First-principles data

Formula	Case	Theory	Remark	Unsigned energy difference of the defect between the two domains [eV]
O-site vacancy at the (010)-plane 180° domain wall in Pca2₁ orthorhombic HfO2	with the tetragonal pattern kept and the polar layers in register, at -2% biaxial strain across the polar axis, charge +2, defect at (0.25, 0.75, 0.25) of the non-polar parent's cell, 3-fold O site, one defect per 52 Å² of wall	r²SCAN+rVV10	not checked against measurements; the two domains differ here, though by symmetry they shouldn't; the periodic cell distorts the wall's potential step; uncorrected for its images' field, which can attract the wall	0.041
Si in place of Hf at the 180° domain wall on (010) in polar orthorhombic (Pca21) Hf0.5Zr0.5O2	with the tetragonal pattern kept and the polar layers in register, cations ordered in planes that alternate along c, at -2% biaxial strain across the polar axis, charge 0, defect at (0, 0, 0) of the non-polar parent's cell, one defect per 53 Å² of wall	r²SCAN+rVV10	not checked against measurements	0.004